Simulation summary

compound, theory, remark, result
"single Na adatom on Si(100)-(2×1), with one OH and one H on each dimer, and every OH on the same side of the row", r2SCAN+rVV10, may depend on the cell and k-mesh, distance to the nearest O atom (at the easiest hop's saddle) 2.24 Å; height above the clean surface's outermost atom (at the easiest hop's saddle) -1.28 Å; Bader charge (at the easiest hop's saddle) 0.89 e; magnitude of its Hirshfeld spin moment (at the easiest hop's saddle) 0.00 μB
lone Zn adatom on TiN(111) with O filling all the sites that the next N layer would occupy, r2SCAN+rVV10, an idealized termination, distance to the nearest O atom (at its lowest site) 3.06 Å; height above the clean surface's outermost atom (at its lowest site) 2.76 Å; Bader charge (at its lowest site) 0.08 e; magnitude of its Hirshfeld spin moment (at its lowest site) 0.00 μB
"Ni adatom on clean wz-ZnO(10-10), single-adatom limit", r2SCAN+rVV10, "the adatom is metastable, as it's lower once it enters or rearranges the surface", distance to the nearest O atom (at its lowest site) 1.96 Å; height above the clean surface's outermost atom (at its lowest site) 1.24 Å; Bader charge (at its lowest site) 0.45 e; magnitude of its Hirshfeld spin moment (at its lowest site) 1.43 μB
a single Bi adatom on bare α-Al2O3(0001), r2SCAN+rVV10, -, distance to the nearest O atom (at its lowest site) 2.29 Å; height above the clean surface's outermost atom (at its lowest site) 2.11 Å; Bader charge (at its lowest site) 0.02 e; magnitude of its Hirshfeld spin moment (at its lowest site) 0.87 μB
single N atom on bare low-quartz SiO2(0001) whose surface is closed by siloxane bridges, r2SCAN+rVV10, "the adatom is metastable, as it's lower once it enters or rearranges the surface", distance to the nearest O atom (at its lowest site) 3.14 Å; height above the clean surface's outermost atom (at its lowest site) 2.46 Å; Bader charge (at its lowest site) 0.00 e; magnitude of its Hirshfeld spin moment (at its lowest site) 2.95 μB